Q: What does r²SCAN+rVV10 give for Zr3Pt3Sb4 (I-43d)?
A: The B0 is 141 GPa.

Task: estimate the DFT-r2SCAN result for Ta2W4GeB (Pmmm).
Answer: mass density 16.36 g cm⁻³, decomposition energy (negative if stable) 485 meV/atom, energy of cohesion 7.06 eV/atom and DOS at EF 0.27 per eV per atom

Task: estimate the G0W0@r²SCAN result for MgAl2S4 (Pc).
Answer: calculated Eg,dir − Eg (G0W0, no excitonic effects) 0.00 eV

Q: What does PBEsol+U+V give for Cs3NiF5 (P4/mmm) (element: Ni)?
A: The mean linear-response U is 7.31 eV, the linear-response inter-site V averaged over the ligands is 1.16 eV and the d-orbital contribution to the valence band maximum from PBEsol+U+V is 5 %.

Q: What does constrained RPA (on r²SCAN's bands without spin) give for ZnMnF6 (R-3) (bands: r2scan)?
A: The U_cRPA (frontier d bands) is 5.1 eV, the intra-atomic exchange parameter J_cRPA for the frontier d states is 0.47 eV, the frontier d-band interaction-to-bandwidth ratio U/W (cRPA) is 15.42 and the ratio of the intersite electron-transfer energy cost to the hopping-induced orbital broadening is 22.49.

Task: estimate the r²SCAN+rVV10 result for CsAuBr2Cl (I4/mmm).
Answer: average volume per atom 32 A^3/atom

Experimentally, Ti5Si3 (hexagonal, P63/mcm) has a density of 4.32 g/cm³ (X-ray density).
Task: estimate the DFT-r2SCAN result for Ti5Si3 (I4/mcm).
Answer: mass density 4.43 g cm⁻³, decomposition energy (negative if stable) 27 meV/atom, energy of cohesion 5.45 eV/atom and DOS at EF 0.58 per eV per atom

Task: estimate the DFT-r2SCAN result for Re5Os3Pd4 (P3m1).
Answer: mass density 18.37 g cm⁻³, decomposition energy (negative if stable) 35 meV/atom, energy of cohesion 6.56 eV/atom and DOS at EF 0.90 per eV per atom